an isolated pair of neutral Nb and Pt atoms, lowest electronic state found, relative to the separate atoms
functional: scalar-relativistic ωB97M-V
remark: not checked against measurements
pair potential V(r) at r = 0.8 Å: 671.1 eV
pair potential V(r) at r = 0.9 Å: 399.4 eV
pair potential V(r) at r = 1 Å: 240.9 eV